First-principles data

Calculations on the MoN/o-HfO<sub>2</sub>/MoN stack in short circuit ((001)-oriented Pca2_1 film, Mo-terminated (0001) electrodes) (8 cation monolayers, single-domain state, abrupt contacts to NiAs-type MoN strained onto the film, P defined relative to centrosymmetric cubic fluorite) with HSE06 band edges on the r²SCAN+rVV10 line-up (remark: this method missed its lab check; the electrode is strained by up to 5.7%) yield an electron barrier (interface that the polarization points away from) of 2.16 eV, an electron barrier (interface that the polarization points toward) of 2.59 eV, a hole barrier (interface that the polarization points away from) of 4.01 eV and a hole barrier (interface that the polarization points toward) of 3.58 eV.
Calculations on gaseous NH3 (10 Pa in N<sub>2</sub> carrier gas at 100 Pa) with unimolecular rate theory on PBE0-D3(BJ) (remark: the same calculation in ωB97M-V missed its lab check on main-group rates) yield a log10 of an upper bound on the total one-step unimolecular decomposition rate in s⁻¹ (100 °C) of -49.6, a log10 of an upper bound on the total one-step unimolecular decomposition rate in s⁻¹ (200 °C) of -36.8, a log10 of an upper bound on the total one-step unimolecular decomposition rate in s⁻¹ (300 °C) of -28.5 and a log10 of an upper bound on the total one-step unimolecular decomposition rate in s⁻¹ (400 °C) of -22.7.
Calculations on tetrakis(dimethylamido)molybdenum adsorbed on a full inhibitor layer of acetylacetone (enol) (bound by Hacac → C5H7O2* + ½ H2; 2.7 per nm²) on clean W(110) surface (1.48 nm² periodic slab model) with optB88-vdW//r²SCAN+rVV10 (remark: not checked against measurements) yield a molecular adsorption energy (negative if bound) of -0.89 eV.
With ωB97M-V//ωB97X-D3(BJ), we obtain for the gas-phase dissociation SiHMeCl2⁺ → SiHCl2 + CH3⁺ (remark: not checked against measurements) a dissociation energy at 0 K of 3.19 eV.
With r²SCAN+rVV10, we obtain for Mo_5/1T-HfS<sub>2</sub> (monolayer) (lowest-lying isomer found, unreacted with the support) (remark: this method missed its lab check; rests on an intact structure that is metastable against reacting with the surface) a binding energy per atom against isolated adatoms (positive if bound) of 0.40 eV, an energy to detach one atom as an isolated adatom of 0.32 eV, an energy per atom relative to the bulk metal of 2.51 eV, a binding energy per atom against free atoms (positive if bound) of 3.48 eV and an energy to split into adsorbed clusters of 3 and 2 atoms of 2.35 eV.
With RPBE//r²SCAN+rVV10, we obtain for the reaction H* + H* → H2(g) (recombinative desorption) at the two atoms of one dimer (Ge-H and Ge-H) on otherwise Cl-terminated Ge(001)-(2×1) (2.56 nm² simulation cell) (remark: not checked against measurements) a reaction energy (to the separated products) of 0.82 eV, a reaction energy (to the adsorbed products, before desorption) of 0.84 eV and a desorption energy of the gaseous product of -0.02 eV.
Calculations on the intermediate state in Al-O bond cleavage by Cl⁻(aq) in Al<sub>2</sub>O<sub>3</sub> modeled as the cluster Al(OH)<sub>2</sub>(H<sub>2</sub>O)-OAl(OH)<sub>2</sub>(H<sub>2</sub>O) (3 further explicit waters, etchant at 1 mol/L, a path on which the metal first binds the new group; at this point: with the bond whole and a new group other than water on the metal) with ωB97M-V/SMD//B3LYP-D4 yield a Al-O Wiberg bond order (bond to the leaving group) of 0.46, an intrinsic atomic orbital charge on the central Al of 1.40 e, an intrinsic atomic orbital charge on the leaving O of -0.93 e and a Al-Cl Wiberg bond order (new bond) of 0.78.
With DFT-PBEsol, we obtain for rutile-structured TiO<sub>2</sub> with 1 aluminum substituted for titanium and 1 interstitially incorporated hydrogen per 8 formula units (most stable configuration found, (110)-oriented film, 0% in-plane biaxial strain, P1 symmetry) (remark: not checked against measurements) a lowest zone-center optical phonon (25-atom cell, no LO-TO splitting) of 68 cm-1 and a highest zone-center optical phonon (25-atom cell, no LO-TO splitting) of 3246 cm-1.
Calculations on the reaction O-Hf(C5H5)2Cl* + H2O → O-Hf(C5H5)2(OH)* + HCl (co-reactant's ligand exchange; following O-H* + HfCp2Cl2 → O-Hf(C5H5)2Cl* + HCl; the grafted Hf is bonded to one O of the surface) on hydroxylated α-cristobalite SiO<sub>2</sub>(101) with 4.9 single silanols per nm² (1.63 nm² simulation cell) with transition-state theory on r²SCAN+rVV10 (remark: this method missed its lab check on barriers; a higher saddle may lie on the way; the products lie above the transition state) yield a log10 of the rate constant of crossing the barrier in s⁻¹ (from the adsorbed state, 300 °C) of 4.5 and a log10 of the rate constant of crossing the barrier in s⁻¹ (from the adsorbed state, 400 °C) of 5.7.
Calculations on As on Al's site in wurtzite AlN (P63mc) (charge +2) with DFT-r2SCAN (remark: such values missed their lab check) yield an initial-state N 1s binding-energy shift from the perfect crystal (mean over 4 atoms 1.8 Å from the defect's centre) of 2.69 eV and an initial-state N 1s binding-energy shift from the perfect crystal (one atom 3.1 Å from the defect's centre) of 0.98 eV.
With ωB97M-V//ωB97X-D3(BJ), we obtain for the reactant complex of the gas-phase reaction MoOF4 + SiH3OH → MoO(OSiH3)F3 + HF (singlet; second reactant: a molecular model of a lone silanol, in its smallest model; surface modeled: silica) (remark: not checked against measurements) an enthalpy at 298 K relative to the separated reactants of -65.0 kJ/mol.
Calculations on an Ar<sub>i</sub> center in alpha-GaN with DFT-HSE06 yield a distance from the Ar atom to its nearest neighbour, Ga (charge +2) of 2.31 Å, a distance from the Ar atom to its nearest neighbour, N (charge +1) of 2.12 Å and a distance from the Ar atom to its nearest neighbour, Ga (charge 0) of 2.14 Å.
With ωB97X-D3(BJ), we obtain for gaseous Ru(cod)⁻ (doublet, anion of: (1,5-cyclooctadiene)ruthenium) (remark: more diffuse functions might bind the anion more) a shortest Ru-C distance (center to ligand) of 2.028 Å and a longest Ru-C distance (center to ligand) of 2.045 Å.
Calculations on an O atom (bonded to 2 In and 1 Ga at 1.81 to 2.20 Å) in amorphous InGaZnO4 of low density (4.75 g/cm³) (defect-free, quenched sample 2) with HSE06 on r²SCAN geometries (remark: such values missed their lab check; a learned potential made the glass) yield a quadrupole coupling C_Q of ¹⁷O of 4.64 MHz.
With transition-state theory on r²SCAN+rVV10, we obtain for MoCl5 adsorbed on a full inhibitor layer of (dimethylamino)trimethylsilane (bound by SiMe3(NMe2) → SiC3H9* + C2H6N*; 1.3 per nm²) on bare C54-TiSi2(001) (1.57 nm² cell) (remark: not checked against measurements; the slab has a lower form; with estimated vibrations) a Arrhenius activation energy of molecular desorption (400 °C) of 6.74 eV, a log10 of the prefactor of molecular desorption in s⁻¹ (400 °C) of 19.4, a log10 of the rate constant of molecular desorption in s⁻¹ (250 °C) of -45.6, a log10 of the rate constant of molecular desorption in s⁻¹ (400 °C) of -31.1 and a log10 of the rate constant of molecular desorption in s⁻¹ (550 °C) of -21.9.
With DFT-r2SCAN, we obtain for an O atom (bonded to 1 In and 3 Zn; 3.71 Å from the defect) at an O vacancy (charge 0; the missing O was bonded to 3 In; nearest metals In at 1.3 Å, In at 2.2 Å, In at 3.0 Å, Zn at 3.3 Å and In at 3.3 Å) in amorphous In-Ga-Zn oxide (In:Ga:Zn = 5:1:6) (remark: not checked against measurements; a learned potential made the glass; includes a lasting rearrangement of the glass; with the core hole its sign may differ) an initial-state O 1s binding-energy shift (relative to its element's mean in the defect-free film) of 0.42 eV and an initial-state O 1s binding-energy shift (relative to the same atom without the defect) of -0.08 eV.
Calculations on Ge on Si's site next to interstitial N in diamond cubic Si (Fd-3m) (charge 0, spin 1/2, about Cs symmetry, nucleus: Si with 4 Si at 2.37 to 2.46 Å, 3.31 Å from the atom with the most spin) with DFT-HSE06 (remark: the isotropic part lacks core polarization) yield an isotropic ²⁹Si hyperfine coupling a of -88.3 MHz and an axial ²⁹Si hyperfine coupling b (A∥ = a + 2b) of 3.72 MHz.
With CCSD(T)//ωB97X-D3(BJ), we obtain for the gas-phase ion-pair formation e⁻ + Si(nPr)(OMe)2 → Si(OMe)2⁺ + nPr⁻ + e⁻ (remark: not checked against measurements) a thermochemical threshold energy at 0 K of 10.16 eV.
With DFT-PBEsol, we obtain for Ag on Cu's site in theta-CuAl2 (I4/mcm) (remark: not checked against measurements) a relaxation volume of 8.6 Å³, a slope of the formation energy with tensile biaxial strain in the (001) plane of -59 meV/% and a slope of the formation energy with tensile strain under uniaxial stress along [100] of -19 meV/%.
With ωB97M-V//ωB97X-D3(BJ), we obtain for gaseous OsO⁻ (anion of: osmium monoxide) a ground-state spin multiplicity of 4.
Calculations on InGaZnO4 (R3m) with Ta on 25% of the In sites (3.1×10²¹ cm⁻³) (crystal with Ga and Zn in separate layers, periodic array of neutral dopants, at the undoped r2SCAN lattice, no spin-orbit coupling) with TASK on r²SCAN geometries (remark: not checked against measurements; dopant states pin the Fermi level, so the carrier count is an estimate) yield a shift on doping of the lowest level into which the conduction band edge splits (majority spin) of -0.145 eV, a spectral weight of the lowest level into which the conduction band edge splits (majority spin) of 83 %, a shift on doping of the second-lowest level into which the conduction band edge splits (majority spin) of 0.693 eV and a spectral weight of the second-lowest level into which the conduction band edge splits (majority spin) of 14 %.
Calculations on NaAlSi (P4/nmm) (r2SCAN structure) with PBEsol + Boltzmann transport with a constant mean free path (remark: not checked against measurements) yield a transverse orbital magnetoresistance Δρ/ρ (averaged over three axes, with field times mean free path at 100 T nm) of 5.6 %, a transverse orbital magnetoresistance Δρ/ρ (averaged over three axes, with field times mean free path at 1000 T nm) of 150 %, a longitudinal orbital magnetoresistance Δρ/ρ (averaged over three axes, with field times mean free path at 100 T nm) of 1.6 % and a longitudinal orbital magnetoresistance Δρ/ρ (averaged over three axes, with field times mean free path at 1000 T nm) of 14 %.
Calculations on a 5-layer stack of H-MoTe2 in AbA BcB CaC AbA BcB stacking (sites lettered from the bottom, anions in capitals) with r²SCAN+rVV10 yield a spacing between the facing atomic planes of layers 1 and 2 (from the bottom) of 3.566 Å, a spacing between the facing atomic planes of layers 2 and 3 (from the bottom) of 3.558 Å, a spacing between the facing atomic planes of layers 3 and 4 (from the bottom) of 3.558 Å and a spacing between the facing atomic planes of layers 4 and 5 (from the bottom) of 3.565 Å.
Calculations on the reaction Ir(acac)(CO)2* → Ir(CH3C(O)CC(CH3)O)(CO)2* + H* on Ir(111) precovered with 5.6 CO per nm² (1.61 nm² cell, acac: acetylacetonate) with r²SCAN+rVV10//rev-vdW-DF2 (remark: the same calculation in rev-vdW-DF2 missed its lab check on clean surfaces' barriers; the clean surface's cell may differ in width) yield an energy of the transition state less that on the clean surface, both relative to the gas of 0.94 eV.
With scalar-relativistic MP2, we obtain for a pair of neutral Ti and Zr atoms in vacuum (lowest electronic state found, classical scattering, repulsive part of the potential, vs. center-of-mass energy) (remark: not checked against measurements; less sure, as one determinant describes the pair poorly; far from CCSD(T), as second order isn't enough) a momentum-transfer cross section (at 100 eV) of 3.83 Å², a momentum-transfer cross section (at 300 eV) of 2.43 Å², a momentum-transfer cross section (at 1000 eV) of 1.31 Å² and a momentum-transfer cross section (at 3000 eV) of 0.647 Å².
Calculations on the gas-phase reaction CH3C(NH)NH2 → CH3CN + NH3 with RPBE//PBE0-D3(BJ) (remark: the same calculation in ωB97M-V missed its lab check on main-group barriers) yield an activation enthalpy at 298 K (one step) of 239.5 kJ/mol.
Calculations on the reaction MoO(OH)F2* → MoOF2* + OH* on Mo(110) with RPBE//rev-vdW-DF2 (remark: this method puts whole depositions too far uphill) yield a reaction energy (each species adsorbed separately) of -0.24 eV.
Calculations on dysprosium-doped Hf<sub>0.5</sub>Zr<sub>0.5</sub>O<sub>2</sub>, monoclinic P21/c polymorph, 12.5% cation-site substitution, 3.12% of O sites vacant as compensation (unstressed, disorder represented by a single Hf<sub>14</sub>Zr<sub>14</sub>Dy<sub>4</sub>O<sub>62</sub> quasirandom cell) with DFT-HSE06 (remark: not checked against measurements; 4f levels left out) yield a computed band gap (counting any defect levels) of 5.23 eV.
With PBE0-D3(BJ)//ωB97X-D3(BJ), we obtain for the gas-phase ion-pair formation e⁻ + WClBr → WBr⁺ + Cl⁻ + e⁻ (remark: not checked against measurements; a ground state's spin is unsure) a thermochemical threshold energy at 0 K of 8.81 eV.
Calculations on the gas-phase dissociation W(CO)4 → W(CO)3 + CO with PBE0-D3(BJ)//ωB97X-D3(BJ) (remark: not checked against measurements) yield a bond dissociation energy at 0 K of 2.04 eV.
With r²SCAN+rVV10, we obtain for the reaction HF(g) → F(surface) + 1/2 H2(g) on F-adsorbed Cu(110) (θ = 5.6 F/nm², initially adsorbate-free surface) (in-plane supercell area: 0.72 nm2) (remark: this method missed its lab check) a mean reaction energy (from zero up to this coverage) of -0.62 eV.
With DFT-r2SCAN, we obtain for non-polar orthorhombic (Pbcn) HfO2 with Y on 6.25% of the cation sites and compensating vacancies on 1.56% of the O sites, with the dopants filling adjacent cation planes in turn, normal to the polar phase's b axis (Hf<sub>30</sub>Y<sub>2</sub>O<sub>63</sub> supercell, cell shape and volume relaxed to zero stress) a shortest edge of the pseudocubic cell of 4.937 Å, a middle edge of the pseudocubic cell of 5.240 Å and a longest edge of the pseudocubic cell of 5.746 Å.